Computed values

Crystal; Case; Theory; Remark; Result
amorphous indium gallium oxide with an atomic In:Ga ratio of 1:1; "O atom (bonded to 2 In and 2 Ga; 3.55 Å from the defect) at interstitial H (charge +1; as a hydroxyl; nearest metals In at 2.6 Å, In at 2.7 Å, Ga at 2.8 Å, In at 2.8 Å and Ga at 2.9 Å)"; LAK on r²SCAN geometries; "such values missed their lab check; a learned potential made the glass"; ¹⁷O quadrupole coupling C_Q (eQV_zz/h) 2.94 MHz
underdense amorphous InGaZnO₄ of density 5.53 g/cm³; "O atom (bonded to 1 In, 1 Ga and 2 Zn; 3.09 Å from the defect) at interstitial H (charge -1; as H on metal; nearest metals Zn at 1.7 Å, Zn at 1.9 Å, Zn at 2.1 Å, Ga at 2.7 Å and Zn at 2.7 Å)"; HSE06 on r²SCAN geometries; "such values missed their lab check; a learned potential made the glass; usually not the lowest form at this charge"; ¹⁷O quadrupole coupling C_Q (eQV_zz/h) 2.34 MHz
amorphous indium gallium zinc oxide with an atomic ratio of In:Ga:Zn = 2:1:2; "O atom (bonded to 2 In and 2 Zn; 3.23 Å from the defect) at an O vacancy (charge 0; the missing O was bonded to 2 In and 2 Zn; nearest metals Zn at 1.6 Å, Zn at 1.7 Å, In at 1.9 Å, In at 2.6 Å and Ga at 3.4 Å)"; r2SCAN; "such values missed their lab check; a learned potential made the glass"; "¹⁷O quadrupole coupling C_Q (eQV_zz/h) 1.74 MHz; asymmetry parameter of the nuclear quadrupole interaction 0.48"
amorphous Ga-Zn oxide (Ga:Zn = 1:2); "O atom (bonded to 1 Ga and 3 Zn; to 4 Zn without the defect; 2.38 Å from the defect) at an O vacancy (charge 0; the missing O was bonded to 2 Ga and 1 Zn; nearest metals Ga at 1.6 Å, Ga at 1.6 Å, Zn at 2.9 Å, Zn at 3.4 Å and Zn at 3.4 Å)"; r2SCAN; "such values missed their lab check; a learned potential made the glass; includes a lasting rearrangement of the glass; the sign means little, as η is near 1"; "¹⁷O quadrupole coupling C_Q (eQV_zz/h) 2.12 MHz; asymmetry parameter of the nuclear quadrupole interaction 0.99"